DFT results

Compound & Space group & Theory & Result \\
\hline
trigonal CdTiTeO$_{6}$ & P312 & B3LYP & C33 130.3 GPa; C44 30.36 GPa; Poisson's ratio (Voigt–Reuss–Hill average) 0.324; longitudinal sound velocity v$_{l}$ (polycrystalline) 5.702 km/s; S-wave velocity of the polycrystalline material 2.906 km/s; Debye temperature from elastic constants 415.5 K \\
trigonal Pd$_{2}$Tl$_{3}$ & P$\bar{3}$m1 & PBEsol & C33 154.1 GPa; C44 25.46 GPa; Poisson's ratio (Voigt–Reuss–Hill average) 0.366; longitudinal sound velocity v$_{l}$ (polycrystalline) 3.008 km/s; S-wave velocity of the polycrystalline material 1.382 km/s; Debye temperature from elastic constants 166.6 K \\
Ta3Nb2CN4 & P3m1 & PBEsol & C33 834.4 GPa; C44 211.5 GPa; Poisson's ratio (Voigt–Reuss–Hill average) 0.229; longitudinal sound velocity v$_{l}$ (polycrystalline) 7.205 km/s; S-wave velocity of the polycrystalline material 4.269 km/s; Debye temperature from elastic constants 637.8 K \\
tetragonal BaNi$_{2}$Si$_{2}$N & I4/mmm & vdW-DF3-opt2 & C33 234.8 GPa; C44 56.64 GPa; Poisson's ratio (Voigt–Reuss–Hill average) 0.313; longitudinal sound velocity v$_{l}$ (polycrystalline) 5.777 km/s; S-wave velocity of the polycrystalline material 3.016 km/s; Debye temperature from elastic constants 402.5 K \\
hexagonal Ca$_{2}$Zn$_{2}$SiGe & P$\bar{6}$m2 & PBEsol & C33 58.97 GPa; C44 41.82 GPa; orientationally averaged unscreened plasma frequency 1.759 eV; in-plane Drude plasma frequency 1.958 eV; c-axis Drude plasma frequency 1.270 eV; directionally averaged resistivity–mean free path product 70.25 10⁻¹⁶ Ω m² \\
rhombohedral CaSc$_{2}$ZrO$_{6}$ & R$\bar{3}$ & HSE06 & C33 129.5 GPa; C44 35.29 GPa; Poisson's ratio (Voigt–Reuss–Hill average) 0.256; longitudinal sound velocity v$_{l}$ (polycrystalline) 7.185 km/s; S-wave velocity of the polycrystalline material 4.115 km/s; Debye temperature from elastic constants 563.7 K \\
tetragonal Al$_{2}$BP$_{3}$ & I$\bar{4}$m2 & PBEsol & C33 197.0 GPa; C44 67.83 GPa; Poisson's ratio (Voigt–Reuss–Hill average) 0.263; calculated Vickers hardness (empirical relation) 8.809 GPa; longitudinal sound velocity v$_{l}$ (polycrystalline) 8.474 km/s; S-wave velocity of the polycrystalline material 4.804 km/s \\
Mg2Pt3Si & R-3m & PBEsol & C33 312.8 GPa; C44 48.66 GPa; Poisson's ratio (Voigt–Reuss–Hill average) 0.307; longitudinal sound velocity v$_{l}$ (polycrystalline) 4.808 km/s; S-wave velocity of the polycrystalline material 2.536 km/s; Debye temperature from elastic constants 335.9 K \\
tetragonal AgZn$_{2}$GaS$_{4}$ & I$\bar{4}$2m & LDA & C33 106.3 GPa; C44 41.81 GPa; Poisson's ratio (Voigt–Reuss–Hill average) 0.337; longitudinal sound velocity v$_{l}$ (polycrystalline) 5.180 km/s; S-wave velocity of the polycrystalline material 2.570 km/s; Debye temperature from elastic constants 318.6 K \\
rhombohedral BiInO$_{3}$ & R3c & r2SCAN & C33 121.6 GPa; C44 35.59 GPa; Poisson's ratio (Voigt–Reuss–Hill average) 0.344; longitudinal sound velocity v$_{l}$ (polycrystalline) 4.061 km/s; S-wave velocity of the polycrystalline material 1.978 km/s; Debye temperature from elastic constants 271.3 K \\
In2GaN2As & P3m1 & PBEsol & C33 187.5 GPa; C44 25.30 GPa; Poisson's ratio (Voigt–Reuss–Hill average) 0.342; calculated Vickers hardness (empirical relation) 5.001 GPa; longitudinal sound velocity v$_{l}$ (polycrystalline) 4.664 km/s; S-wave velocity of the polycrystalline material 2.284 km/s \\
tetragonal HfRuNiSi$_{2}$ & I$\bar{4}$m2 & PBEsol & C33 349.5 GPa; C44 93.10 GPa; Poisson's ratio (Voigt–Reuss–Hill average) 0.297; longitudinal sound velocity v$_{l}$ (polycrystalline) 5.960 km/s; S-wave velocity of the polycrystalline material 3.203 km/s; Debye temperature from elastic constants 440.5 K \\
tetragonal NbTa$_{2}$W$_{3}$ & P4/mmm & PBEsol & C33 393.2 GPa; C44 73.24 GPa; orientationally averaged unscreened plasma frequency 7.955 eV; in-plane Drude plasma frequency 8.152 eV; c-axis Drude plasma frequency 7.545 eV; directionally averaged resistivity–mean free path product 6.787 10⁻¹⁶ Ω m² \\
trigonal Zr$_{2}$Sn$_{3}$S$_{7}$Se$_{3}$ & P3m1 & rVV10 & C33 36.41 GPa; C44 9.77 GPa; Poisson's ratio (Voigt–Reuss–Hill average) 0.260; directionally averaged hole effective mass (harmonic mean) 0.348 m₀ \\
hexagonal WTi$_{2}$C$_{2}$Si & P6$_{3}$/mmc & HSE06 & C33 369.5 GPa; C44 178.7 GPa; Poisson's ratio (Voigt–Reuss–Hill average) 0.248; longitudinal sound velocity v$_{l}$ (polycrystalline) 7.299 km/s; S-wave velocity of the polycrystalline material 4.223 km/s; Debye temperature from elastic constants 613.0 K \\
LuCoIrGe2 & I-4m2 & PBEsol & C33 273.7 GPa; C44 74.37 GPa; Poisson's ratio (Voigt–Reuss–Hill average) 0.302; longitudinal sound velocity v$_{l}$ (polycrystalline) 4.649 km/s; S-wave velocity of the polycrystalline material 2.478 km/s; Debye temperature from elastic constants 327.2 K \\